[r2SCAN meta-GGA] monoclinic N1 Nb6 P2 (C2/m): Nb 4d projected DOS at the Fermi level (states/eV per Nb atom) = 0.60, P 3p projected DOS at the Fermi level (states/eV per P atom) = 0.088, N 2p projected DOS at the Fermi level (states/eV per N atom) = 0.11
[r2SCAN meta-GGA] hexagonal Au1 Ti1 Zn1 (P-6m2): Ti 3d projected DOS at the Fermi level (states/eV per Ti atom) = 1.17, Au 5d projected DOS at the Fermi level (states/eV per Au atom) = 0.10, Zn 3d projected DOS at the Fermi level (states/eV per Zn atom) = 0.011
[r²SCAN+rVV10] monoclinic Bi6 Ca2 In1 (C2/m): Ca 3d projected DOS at the Fermi level (states/eV per Ca atom) = 0.27, In 5s projected DOS at the Fermi level (states/eV per In atom) = 0.15, In 5p projected DOS at the Fermi level (states/eV per In atom) = 0.17, Bi 6s projected DOS at the Fermi level (states/eV per Bi atom) = 0.026, Bi 6p projected DOS at the Fermi level (states/eV per Bi atom) = 0.45
[r2SCAN meta-GGA] monoclinic Al1 Fe5 (C2/m): Fe 3d projected DOS at the Fermi level (states/eV per Fe atom) = 0.45, Al 3p projected DOS at the Fermi level (states/eV per Al atom) = 0.21